Simulation summary

Calculations on the reaction Ru(acac)2(CO)2* → Ru(acac)2(CO)* + CO* on Ru(0001) precovered with 13.2 Al per nm² (1.59 nm² cell, acac: acetylacetonate) with r²SCAN+rVV10//rev-vdW-DF2 (remark: the same calculation in rev-vdW-DF2 missed its lab check on clean surfaces' barriers; the barrier may be far too high, as the path may not begin at the reactant's lowest pose; the surface itself rearranges; the search may have missed a lower arrangement of the layer; it binds differently on the clean surface) yield a coverage-induced shift of the transition-state energy from its clean-surface value, both relative to the gas phase of 1.10 eV.

With RPBE//rev-vdW-DF2, we obtain for the reaction CH3CH2I* → CH2CH2I* + H* on Mo(110) precovered with 1.8 CH2CHCHCH2 per nm² (1.12 nm² cell) (remark: the layer has a lower arrangement that the search missed; the clean surface's value is doubtful; the saddle is mainly another motion than the bond's breaking; further bonds break past the saddle) a coverage-induced shift of the transition-state energy from its clean-surface value, both relative to the gas phase of 0.32 eV.

Calculations on the reaction Ir(EtCp)(cod)* → Ir(cyclo[C(CHCH3)CHCHCHCH])(cod)* + H* on Ir(111) precovered with 3.7 CO per nm² (1.61 nm² cell, cod: 1,5-cyclooctadiene) with optB88-vdW//rev-vdW-DF2 (remark: the same calculation in rev-vdW-DF2 missed its lab check on clean surfaces' barriers; it binds differently on the clean surface) yield a coverage-induced shift of the transition-state energy from its clean-surface value, both relative to the gas phase of -0.11 eV.

With RPBE//rev-vdW-DF2, we obtain for the reaction Rh(hfac)(CO)2* → Rh(CF3C(O)CC(CF3)O)(CO)2* + H* on Rh(211) precovered with 1.1 hfac per nm² (1.78 nm² cell, hfac: hexafluoroacetylacetonate) (remark: a lower path, on which other bonds change too, may exist; it binds differently on the clean surface) a coverage-induced shift of the transition-state energy from its clean-surface value, both relative to the gas phase of 2.28 eV.